Calculated properties

Compound	System	Method	Remark	Thermochemical threshold at 0 K [eV]
gas-phase dissociative ionization e⁻ + MgH(NEt2) → Mg(NEt2)⁺ (rearranged) + H + 2 e⁻	-	PBE0-D3(BJ)//ωB97X-D3(BJ)	not checked against measurements	9.46
the gas-phase dissociative ionization e⁻ + NiH(iPr-amd) → NiH⁺ + iPr-amd + 2 e⁻	iPr-amd: N,N'-diisopropylacetamidinato	ωB97M-V//ωB97X-D3(BJ)	not checked against measurements	11.54
gas-phase dissociative electron attachment e⁻ + GaF3(OMe2) → GaF2(OMe2)⁻ (as loosely held pieces) + F	-	CCSD(T)//ωB97X-D3(BJ)	not checked against measurements	3.36
gas-phase dissociative electron attachment e⁻ + NiMe2(cod) → NiMe2⁻ + cod	cod: 1,5-cyclooctadiene	PBE0-D3(BJ)//ωB97X-D3(BJ)	not checked against measurements	-0.03
gas-phase dissociative electron attachment e⁻ + Rh(iPr-amd)(C2H4) → Rh(iPr-amd)⁻ + C2H4	iPr-amd: N,N'-diisopropylacetamidinato	PBE0-D3(BJ)//ωB97X-D3(BJ)	not checked against measurements; a ground state's spin is unsure	1.56
gas-phase dissociative electron attachment e⁻ + YCl2(NEt2) → YCl2⁻ + NEt2	-	PBE0-D3(BJ)//ωB97X-D3(BJ)	not checked against measurements	2.31
gas-phase dissociative electron attachment e⁻ + TeCl(NHtBu) → TeCl⁻ + NHtBu	-	B2GP-PLYP-D3(BJ)//ωB97X-D3(BJ)	not checked against measurements	0.02
gas-phase dissociative ionization e⁻ + Mo(CO)5(SMe2) → Mo(CO)4(SMe2)⁺ + CO + 2 e⁻	-	PBE0-D3(BJ)//ωB97X-D3(BJ)	not checked against measurements	8.95
gas-phase dissociative ionization e⁻ + PtCl2(cod) → PtCl2⁺ + cod + 2 e⁻	cod: 1,5-cyclooctadiene	ωB97M-V//ωB97X-D3(BJ)	not checked against measurements	13.89
the gas-phase dissociative ionization e⁻ + MoCl5(NiPr2) → MoCl4(NiPr2)⁺ + Cl + 2 e⁻	-	B2GP-PLYP-D3(BJ)//ωB97X-D3(BJ)	not checked against measurements	8.55
the gas-phase dissociative electron attachment e⁻ + Se(NH2)(OtBu) → Se(OtBu) + NH2⁻	-	r2SCAN-D4//ωB97X-D3(BJ)	not checked against measurements	1.86
gas-phase dissociative ionization e⁻ + CoEt(CO)4 → CoEt(CO)3 + CO⁺ + 2 e⁻	-	r2SCAN-D4//ωB97X-D3(BJ)	not checked against measurements	14.99